First-principles data

With transition-state theory on r²SCAN+rVV10, we obtain for the etch step *WO + *O → WO2(g) (the W is an adatom, and takes O from the terrace) on O-covered W(110) (8.0 O atoms per nm² on the terrace) (cell area 1.13 nm²) (remark: not checked against measurements; the products lie above the transition state) a log10 of the rate constant of the barrier-crossing step at 25 °C, with k in s⁻¹ of 6.2, a log10 of the rate constant of the barrier-crossing step at 250 °C, with k in s⁻¹ of 8.8 and a log10 of the rate constant of the barrier-crossing step at 600 °C, with k in s⁻¹ of 10.2.
Calculations on the vapor-phase ligand metathesis of WF6 with BH3 giving WHF5 and BH2F with CCSD(T)//ωB97X-D3(BJ) (remark: not checked against measurements; its basis overbinds saddles with such heavy atoms, so the barrier is probably too low) yield a relative enthalpy ΔH of the singlet TS in step 1 of 2 at 298 K (separated reactants as zero) of 30.9 kJ mol⁻¹.
Calculations on an N atom (bonded to 2 C and Ti, and to Ru of the surface; one of 2 alike) of intact adsorbed Ti(NMe2)4 on (0001) face of ruthenium with 25% of its hcp hollows filled by oxygen in a 2×2 superstructure (adsorbate coverage of 0.99 per nm²) with r²SCAN+rVV10 yield a smallest bonded N–C distance of 1.46 Å, a longest N–C bond length of 1.47 Å, a nitrogen–titanium bond length of 2.15 Å, an adsorbate–surface N–Ru bond length of 2.22 Å and a height above the topmost non-hydrogen atom of the adsorbate-free surface of 1.2 Å.
With r2SCAN meta-GGA, we obtain for the Σ3 (111)[1-10] symmetric tilt grain boundary in CsCl-type IrAl with interstitial O (one impurity atom per 0.62 nm²) (remark: not checked against measurements; the fracture surfaces are metastable) a Rice-Wang embrittlement energy per solute atom, signed negative for embrittlers and positive for cohesion enhancers, solute at its lowest-energy site on either fracture surface of -1.16 eV, a W_sep(segregated) − W_sep(clean), solute at the lowest-energy site on either fracture surface of -0.30 J/m^2 and a ΔE_seg,surf vs interstitial site in bulk IrAl, most stable site on either fracture surface, negative if bound of -3.70 eV.